DFT results

| Crystal | Space group | System | Functional | Remark | Result |
|---|---|---|---|---|---|
| triclinic Os₂Sb₂TeS | P-1 | uniaxial strain ∥ [010]: -2.4% | MACE-MPA-0+D3(BJ) (machine-learned potential) | - | strain energy 7.358 meV atom⁻¹; uniaxial stress (tension positive) -4.871 GPa |
| Mg2GaAl3O8 | R3m | +2.4% biaxial strain in the (10-10) plane, other dimensions held | SevenNet-l3i5 (machine-learned potential) | - | strain energy 14.34 meV atom⁻¹; ⟨σ∥⟩ (tension positive) 9.140 GPa |
| rock-salt yttrium monoselenide | - | uniaxial strain ∥ [001]: +0.8% | SevenNet-l3i5 (machine-learned potential) | - | strain energy 0.786 meV atom⁻¹; uniaxial stress (tension positive) 1.286 GPa |
| tetragonal Ni₃In₄Sn | P4mm | uniaxial strain ∥ [110]: +2.25% | SevenNet-0 (machine-learned potential) | - | strain energy 1.344 meV atom⁻¹; uniaxial stress (tension positive) 1.011 GPa |
| orthorhombic Ga₂TeSe | Ima2 | +3% (001) biaxial strain | MACE-MPA-0 (machine-learned potential) | - | strain energy 5.810 meV atom⁻¹; ⟨σ∥⟩ (tension positive) 1.137 GPa |
| tetragonal Ga₅Al₂Sb₇ | I-4m2 | uniaxial ε_[001] = +2.4%, ε⊥ = 0 | PET-MAD-S 1.6+D3(BJ) (machine-learned potential) | - | strain energy 3.844 meV atom⁻¹; uniaxial stress (tension positive) 1.779 GPa |
| LaCuPb | P63mc | -1.5% biaxial strain in the (10-10) plane | PET-OMAD-S (machine-learned potential) | - | strain energy 3.237 meV atom⁻¹; ⟨σ∥⟩ (tension positive) -1.452 GPa |
| orthorhombic AgCuCoSn | Pmmm | strained +3% in shear between [010] and [100] | PET-OMAD-S (machine-learned potential) | - | strain energy 3.403 meV atom⁻¹; τ 2.531 GPa |
| HfTa2C | Cmmm | +2% uniaxial strain along [100] | PET-MAD-S 1.6 (machine-learned potential) | - | strain energy 4.889 meV atom⁻¹; uniaxial stress (tension positive) 4.899 GPa |
| orthorhombic LaTaN₂O | Fmmm | +0.5% (100) biaxial strain | DFT-PBEsol | - | strain energy 0.899 meV atom⁻¹; ⟨σ∥⟩ (tension positive) 2.540 GPa |
| orthorhombic calcium scandate | Pnma | strained +5.4% in shear between [100] and [010] | DFT-PBEsol | - | strain energy 7.914 meV atom⁻¹; τ 4.043 GPa |
| tetragonal In₅P₂As₃ | I-4m2 | -0.8% (110) biaxial strain | DFT-PBEsol | - | strain energy 0.860 meV atom⁻¹; ⟨σ∥⟩ (tension positive) -0.638 GPa |
| nevskite (BiSe) | P-3m1 | +1.5% shear strain between [11-20] and [0001] | GFN1-xTB (tight binding) | - | strain energy 0.534 meV atom⁻¹; τ 0.443 GPa |
| monoclinic Cd₂As₃I | C2/c | -1% (010) biaxial strain | PET-OMAD-S+D3(BJ) (machine-learned potential) | - | strain energy 0.954 meV atom⁻¹; ⟨σ∥⟩ (tension positive) -0.624 GPa |
| rhombohedral HgB₂GeO₆ | R-3 | -0.75% (11-20) biaxial strain | DFT-PBEsol | - | strain energy 0.907 meV atom⁻¹; ⟨σ∥⟩ (tension positive) -1.864 GPa |
| tetragonal CdHfF₆ | P4/mmm | -0.75% (001) biaxial strain | SevenNet-0+D3(BJ) (machine-learned potential) | - | strain energy 1.579 meV atom⁻¹; ⟨σ∥⟩ (tension positive) -1.644 GPa |
| Cr7Ge | Pm-3 | -1% biaxial strain in the (111) plane | PET-OMat-S (machine-learned potential) | - | strain energy 2.643 meV atom⁻¹; ⟨σ∥⟩ (tension positive) -3.619 GPa |
| Mn2Al3Ga3 | C222 | +2.4% biaxial strain in the (001) plane | PET-OMat-S (machine-learned potential) | - | strain energy 10.13 meV atom⁻¹; ⟨σ∥⟩ (tension positive) 4.436 GPa |
| cubic TiRuRhAl | F-43m | -2.4% (110) biaxial strain | PET-MAD-S 1.6 (machine-learned potential) | - | strain energy 20.20 meV atom⁻¹; ⟨σ∥⟩ (tension positive) -10.16 GPa |
| rhombohedral CoPtCu₅ | R3m | +2.4% (0001) biaxial strain | HSEsol | doubtful | strain energy 14.50 meV atom⁻¹ |
| rhombohedral ZnSnCl₆ | R-3 | +3% (0001) biaxial strain | DFT (r2SCAN) | - | strain energy 4.847 meV atom⁻¹; ⟨σ∥⟩ (tension positive) 1.218 GPa |
| monoclinic AuAg₂Sn₄ | C2/m | +3% (001) biaxial strain | PET-OMat-S (machine-learned potential) | - | strain energy 6.789 meV atom⁻¹; ⟨σ∥⟩ (tension positive) 1.445 GPa |
| CsGeO6Cl | P312 | -0.8% uniaxial strain along [11-20] | MACE-MPA-0 (machine-learned potential) | - | strain energy -2.249 meV atom⁻¹; uniaxial stress (tension positive) 1.033 GPa |
| monoclinic CaTiP₂O₈ | C2/m | +1.2% (100) biaxial strain | SevenNet-l3i5 (machine-learned potential) | - | strain energy 1.921 meV atom⁻¹; ⟨σ∥⟩ (tension positive) 1.969 GPa |